DFT results

crystal & symmetry & system & theory & remark & result \\
\hline
aluminum antimonate & Cmmm & p-type transport & r2SCAN + SOC & - & thermopower at 900 K for a doping level of 1e+18 cm⁻³ 685 μV/K; thermopower at 900 K for a doping level of 1e+19 cm⁻³ 487 μV/K; thermopower at 900 K for a doping level of 1e+20 cm⁻³ 293 μV/K; thermopower at 900 K for a doping level of 1e+21 cm⁻³ 127 μV/K \\
Sr$_{3}$In(BO$_{3}$)$_{3}$ & R$\bar{3}$ & p-type transport & HSE06 + SOC & The holes are so heavy that they may hop rather than move in bands, which the calculation assumes & thermopower at 900 K for a doping level of 1e+18 cm⁻³ 860 μV/K; thermopower at 900 K for a doping level of 1e+19 cm⁻³ 662 μV/K; thermopower at 900 K for a doping level of 1e+20 cm⁻³ 463 μV/K; thermopower at 900 K for a doping level of 1e+21 cm⁻³ 262 μV/K \\
CdZnTeSe & R3m & conduction electrons & HSE06 + SOC & - & thermopower at 900 K for a doping level of 1e+18 cm⁻³ -374 μV/K; thermopower at 900 K for a doping level of 1e+19 cm⁻³ -189 μV/K; thermopower at 900 K for a doping level of 1e+20 cm⁻³ -65 μV/K \\
Sr$_{2}$Ca(AsO$_{4}$)$_{2}$ & R$\bar{3}$m & p-type transport & HSE06 + SOC & - & thermopower at 900 K for a doping level of 1e+18 cm⁻³ 858 μV/K; thermopower at 900 K for a doping level of 1e+19 cm⁻³ 660 μV/K; thermopower at 900 K for a doping level of 1e+20 cm⁻³ 462 μV/K; thermopower at 900 K for a doping level of 1e+21 cm⁻³ 266 μV/K \\
CuScSb$_{2}$S$_{5}$ & Cmc2$_{1}$ & conduction electrons & r2SCAN + SOC & The undoped crystal's own electrons and holes change the coefficient by 10 μV/K or more up to 10¹⁸ per cm³ at 900 K, and the second set's often at heavier doping and lower temperature too. Those values hang on the gap, and on giving electrons and holes the same relaxation time. r2SCAN usually makes a gap too narrow. HSE06 gives these bands a gap of 1.53 eV & thermopower at 900 K for a doping level of 1e+18 cm⁻³ -541 μV/K; thermopower at 900 K for a doping level of 1e+19 cm⁻³ -386 μV/K; thermopower at 900 K for a doping level of 1e+20 cm⁻³ -211 μV/K; thermopower at 900 K for a doping level of 1e+21 cm⁻³ -95 μV/K \\
BaHf(AsO4)2 & C2/m & holes & r2SCAN + SOC & - & thermopower at 900 K for a doping level of 1e+18 cm⁻³ 833 μV/K; thermopower at 900 K for a doping level of 1e+19 cm⁻³ 635 μV/K; thermopower at 900 K for a doping level of 1e+20 cm⁻³ 437 μV/K; thermopower at 900 K for a doping level of 1e+21 cm⁻³ 240 μV/K \\
Ag$_{5}$VS$_{4}$F$_{2}$ & Amm2 & conduction electrons & HSE06 + SOC & - & thermopower at 900 K for a doping level of 1e+18 cm⁻³ -574 μV/K; thermopower at 900 K for a doping level of 1e+19 cm⁻³ -484 μV/K; thermopower at 900 K for a doping level of 1e+20 cm⁻³ -290 μV/K; thermopower at 900 K for a doping level of 1e+21 cm⁻³ -114 μV/K \\
MgS2 & Pa-3 & electrons & r2SCAN + SOC & - & thermopower at 900 K for a doping level of 1e+18 cm⁻³ -809 μV/K; thermopower at 900 K for a doping level of 1e+19 cm⁻³ -610 μV/K; thermopower at 900 K for a doping level of 1e+20 cm⁻³ -413 μV/K; thermopower at 900 K for a doping level of 1e+21 cm⁻³ -220 μV/K \\
IrTaO$_{4}$ & I4$_{1}$md & conduction electrons & HSE06 + SOC & - & thermopower at 900 K for a doping level of 1e+18 cm⁻³ -773 μV/K; thermopower at 900 K for a doping level of 1e+19 cm⁻³ -575 μV/K; thermopower at 900 K for a doping level of 1e+20 cm⁻³ -378 μV/K; thermopower at 900 K for a doping level of 1e+21 cm⁻³ -194 μV/K \\
Zn$_{3}$Al$_{2}$Te$_{6}$ & R3 & conduction electrons & r2SCAN + SOC & - & thermopower at 900 K for a doping level of 1e+18 cm⁻³ -754 μV/K; thermopower at 900 K for a doping level of 1e+19 cm⁻³ -556 μV/K; thermopower at 900 K for a doping level of 1e+20 cm⁻³ -358 μV/K; thermopower at 900 K for a doping level of 1e+21 cm⁻³ -164 μV/K \\
Hf$_{2}$N$_{2}$Se & P6$_{3}$/mmc & conduction electrons & HSE06 + SOC & - & thermopower at 900 K for a doping level of 1e+18 cm⁻³ -586 μV/K; thermopower at 900 K for a doping level of 1e+19 cm⁻³ -389 μV/K; thermopower at 900 K for a doping level of 1e+20 cm⁻³ -199 μV/K; thermopower at 900 K for a doping level of 1e+21 cm⁻³ -65 μV/K \\
Li$_{4}$Ca(BO$_{3}$)$_{2}$ & Pnnm & conduction electrons & HSE06 + SOC & - & thermopower at 900 K for a doping level of 1e+18 cm⁻³ -582 μV/K; thermopower at 900 K for a doping level of 1e+19 cm⁻³ -385 μV/K; thermopower at 900 K for a doping level of 1e+20 cm⁻³ -197 μV/K; thermopower at 900 K for a doping level of 1e+21 cm⁻³ -57 μV/K \\